Simulation summary

Task: estimate the r²SCAN+rVV10 result for a single W adatom on the Ta(110) surface whose outermost layer is one-quarter Ir (remark: this method missed its lab check on metal adatoms; the added element's arrangement is assumed).
Answer: adsorption energy from the free atom (negative if bound) -6.601 eV

Task: estimate the rev-vdW-DF2 result for WO2Cl2* + Si* → WO2Cl* + SiCl* on tetragonal WSi2(112) (Si termination, precovered with 14.5 Si per nm²) (1.24 nm² of surface per periodic cell) (remark: this method missed its lab check on clean surfaces' barriers; the surface itself rearranges; the search may have missed a lower arrangement of the layer; only an estimate, as no saddle converged).
Answer: activation barrier from the separately adsorbed reactants 0.77 eV and energy of the transition state less that on the clean surface, both relative to the gas 0.74 eV

Q: What does r²SCAN ΔSCF on r²SCAN+rVV10 geometries give for a Si atom (bonded to H and 3 Cl, and to N of the surface) of intact adsorbed SiHCl3 on pristine β-Si3N4(0001) (surface concentration Γ = 0.67 nm⁻²) (remark: not checked against measurements; the surface is metastable, as it has a lower form; at best metastable, as a reacted form is lower; less sure, as electrons probably drifted into a level that the hole pulls down)?
A: The core-level Si 2p3/2 binding-energy shift (relative to Si bonded to H and 3 Cl in gaseous SiHCl3) is -0.14 eV and the final-state (screening) part of the Si 2p3/2 shift (relative to Si bonded to H and 3 Cl in gaseous SiHCl3) is -1.70 eV.

Q: What does RPBE give for a single Bi adatom at a close-packed step of fcc Co(100) (remark: the same calculation in r2SCAN+rVV10 missed its lab check on metal adatoms)?
A: The adsorption energy at the step's foot, from the free atom (negative if bound) is -3.579 eV.

Task: estimate the HSE result for a scandium-on-gallium substitution (Sc_Ga) in ordered Ga0.5Al0.5Sb (P-4m2) (chemically ordered alloy).
Answer: only stable charge 0.00 e

Task: estimate the r²SCAN on HSE06 geometries result for an interstitial zinc atom (Zn_i) in zinc-blende Si0.5Ge0.5 (an ordered alloy, charge +1, spin 1/2, about Td symmetry, nucleus: Si with 4 Ge at 2.40 Å, 9.91 Å from the atom with the most spin, mean of 12 alike).
Answer: net spin on the atom (in its Voronoi cell) 0.006 electrons

Q: What does HSE06-D3(BJ)//r²SCAN+rVV10 give for the reaction O-H* + Fe(iPr-amd)2 → O-Fe(iPr-amd)* + HiPr-amd (first ligand exchange; iPr-amd = N,N'-diisopropylacetamidinato) on monoclinic HfO2(-111) ALD starting surface with 2.3 terminal hydroxyls and 2.3 bridging hydroxyls (OH) per nm² (cell cross-section 1.31 nm² parallel to the surface) (remark: not checked against measurements)?
A: The adsorption energy before reaction (negative if bound) is -2.21 eV, the reaction energy (from the separated reactants to the separated products) is -1.19 eV, the reaction energy (from the separated reactants to the separated products, at the best site found) is -1.34 eV, the reaction energy (from the separated reactants to the adsorbed products, before desorption) is -2.57 eV and the desorption energy of the gaseous product is 1.38 eV.

Q: What does GGA-PBEsol give for the band of the bend of OH bonded to Ga and In (the higher in wavenumber of 2 such; one mode per cell) at the reacting site before the step O-H* + HfCl4 → O-HfCl3* + HCl on amorphous InGaZnO4 with 6.9 OH/nm² (cell covering 1.2 square nanometres) (remark: not checked against measurements; one small patch, and a learned potential made the glass)?
A: The infrared intensity (per cell, field normal to the surface) is 5.5 km/mol.

Q: What does r²SCAN give for the complex formed by a vacant oxygen site and a silicon-on-hafnium substitution (Va_O–Si_Hf) in ordered Hf0.5Zr0.5O2 (Pc) (polar orthorhombic phase, Hf and Zr in alternate (001) planes, charge +2, at a 3-fold site of O, C1 symmetry, atom: the defect's Si, with 4 O as neighbours)?
A: The single-atom (Einstein) wavenumber (stiffest axis, with all other atoms held) is 599 cm-1, the single-atom (Einstein) wavenumber (middle axis, with all other atoms held) is 582 cm-1 and the single-atom (Einstein) wavenumber (softest axis, with all other atoms held) is 533 cm-1.

Q: What does r²SCAN ΔSCF on r²SCAN+rVV10 geometries give for an O atom (in C10H10LaO3; bonded to 2 O) of the adsorbed product of the step O-La(C5H5)2* + O3 → O-La(C5H5)(C5H5O3)* (earlier: LaCp3 binds at O-H and loses Cp as CpH) on (101) surface of α-cristobalite SiO2 with a single-silanol density of 4.9 nm⁻² (surface concentration Γ = 0.61 nm⁻²) (remark: its lab check passed, but had no case like this; the product may have lower forms; less sure, as electrons probably drifted into a level that the hole pulls down)?
A: The core-level O 1s binding energy (from the vacuum level of the adsorbate-free surface, calibrated to one measured line) is 539.40 eV, the core-level O 1s binding-energy shift (relative to the substrate's own line) is 1.43 eV and the final-state (screening) part of the O 1s shift (relative to the substrate's own line) is -0.86 eV.

Task: estimate the ωB97M-V//ωB97X-D3(BJ) result for the gas-phase protolysis Cu(dmap)2 + H2O2 → Cu(dmap)(OOH) + Hdmap (Hdmap: 1-dimethylamino-2-propanol, dmap: 1-dimethylamino-2-propoxide) (remark: this method missed its lab check on transition metals' reaction enthalpies).
Answer: reaction enthalpy at 298 K 66.4 kJ/mol, Gibbs energy of reaction at 100 °C and 1 bar 48.3 kJ/mol, Gibbs energy of reaction at 200 °C and 1 bar 43.6 kJ/mol, Gibbs energy of reaction at 300 °C and 1 bar 38.9 kJ/mol and Gibbs energy of reaction at 400 °C and 1 bar 34.2 kJ/mol

Task: estimate the GGA-PBEsol result for intergranular diffusion of phosphorus along the Σ3(112)[1-10] symmetrical tilt boundary of bcc molybdenum (remark: the same calculation in r2SCAN missed its lab check).
Answer: segregation energy from its most stable site in bulk Mo (negative if bound) -0.39 eV